{"compound": "AgP2", "space_group": "P2_1/c", "system": "+2% equibiaxial strain in (100)", "method": "GW (G0W0@r²SCAN)", "computed minimum vertical band gap [eV]": 1.252}
{"compound": "Nb2W3", "space_group": "R-3m", "method": "HSE06", "average volume per atom [Å³ per atom]": 16}
{"compound": "Zn2Si", "space_group": "Immm", "method": "r2SCAN", "remark": "doubtful: two programs disagree under PBEsol", "mean Fermi speed [10⁵ m/s]": 13.23}
{"compound": "ZrTiN2", "space_group": "P-6m2", "method": "HSE06", "remark": "doubtful: it includes the strain energy of another functional's geometry", "E_form [eV/atom]": -1.7}
{"compound": "In3NAs2", "space_group": "P3m1", "system": "-1% equibiaxial strain in (10-10)", "method": "LDA", "average volume per atom [Å³ per atom]": 23}
{"compound": "FrBaF3", "space_group": "R3c", "method": "B3LYP+SOC", "Hill-averaged shear modulus GH [GPa]": 11.21, "Young's modulus (Voigt–Reuss–Hill average) [GPa]": 29.86, "elastic constant C11 [GPa]": 51.82, "elastic constant C12 [GPa]": 27.59, "elastic constant C13 [GPa]": 21.82, "elastic constant C33 [GPa]": 31.69}
{"compound": "ScGa3", "space_group": "Fm-3m", "method": "r2SCAN", "density of states within about 0.2 eV of the Fermi energy [states/eV per atom]": 0.647, "mean Fermi speed [10⁵ m/s]": 7.214}
{"compound": "Ag2PdPt5", "space_group": "Amm2", "method": "r²SCAN-L", "E_form [eV/atom]": 0.0}
{"compound": "AgCuO2", "space_group": "Pmna", "method": "LDA", "remark": "doubtful: it includes the strain energy of another functional's geometry", "E_form [eV/atom]": -0.6}
{"compound": "Zn2CdHgS3Se", "space_group": "Amm2", "system": "(100)-plane biaxial strain: +2.25%, cell clamped out of plane", "method": "HSE06", "mean nearest-neighbor separation [Å]": 2.467, "shortest Hg–neighbor distance in the first coordination shell [Å]": 2.608, "longest Hg bond length in the first coordination shell [Å]": 2.609}
{"compound": "Ti2W3C5", "space_group": "Amm2", "method": "PBEsol", "E_form [eV/atom]": -0.2}
{"compound": "MoWAl", "space_group": "Cmcm", "method": "vdW-DF2", "average volume per atom [Å³ per atom]": 16}